DFT results

When an excess electron self-trapped as a small polaron in hexagonal perovskite BaNiO3 is calculated with r2SCAN, the trapping energy is 0.64 eV, the level below conduction band is 1.58 eV, the distortion energy is 0.94 eV and the hopping barrier is 0.14 eV.
We ran r²SCAN+rVV10 on a small hole polaron in stannite Cu2ZnSiTe4 (remark: no self-trapped carrier was found) and found that its trapping energy is 0.00 eV.